We ran r2SCAN+rVV10 on a surface N atom (bonded to 2 Al, and to Mo of the adsorbate; 0.1 Å above the adsorbate-free surface's top heavy atom) beside the adsorbed product of the step MoO2Cl2 → MoO2Cl* + Cl* on bare AlN(10-10) (coverage 1.08 per nm²) (remark: the product may have lower forms) and found that its bond distance R(N–Al) is 1.89 Å and its N–Mo bond length to the adsorbate is 1.83 Å.